First-principles data

Q: What does SCAN+rVV10 give for SrCaO2 [P4/mmm] (on the lattice of CaCdO2)?
A: The calculated minimum direct energy gap is 3.410 eV.

Task: estimate the B3LYP result for CsBe4P2As [P4/mmm].
Answer: calculated minimum direct energy gap 2.286 eV

Q: What does TPSSh give for Al8NP7 [P-4m2] (at 6 GPa)?
A: The calculated minimum direct energy gap is 1.490 eV.

Q: What does DSH give for AuLaO2 [R-3m]?
A: The calculated minimum direct energy gap is 4.991 eV.

Task: estimate the PBEsol result for Ba2MgCdZn2Se6 [C2/m] (+1.6% biaxial strain in the (010) plane).
Answer: calculated minimum direct energy gap 1.957 eV

Task: estimate the HSE06 result for MgZn4Se4Te [Imm2].
Answer: calculated minimum direct energy gap 2.161 eV

Task: estimate the r²SCAN+rVV10 result for KHO [Cmc2_1].
Answer: calculated minimum direct energy gap 4.631 eV

Task: estimate the PBEsol result for CsRbNa2Ti2O6 [Amm2].
Answer: calculated minimum direct energy gap 3.580 eV

Q: What does PBEsol+SOC give for NaLiSnF6 [P312] (on the lattice of NaLiTiF6)?
A: The calculated minimum direct energy gap is 5.481 eV.

Q: What does r2SCAN give for zincblende ZnS?
A: The calculated minimum direct energy gap is 2.703 eV.
In experiments on it, the band gap is 3.68 eV (cubic, 298 K).

Q: What does DSH give for Sr6S5Se [C2/m] (+2.25% biaxial strain in the (001) plane)?
A: The calculated minimum direct energy gap is 4.679 eV.

Q: What does r²SCAN+D3(BJ) give for BeZn3S4 [P-43m] (+1.6% uniaxial strain along [001])?
A: The calculated minimum direct energy gap is 3.423 eV.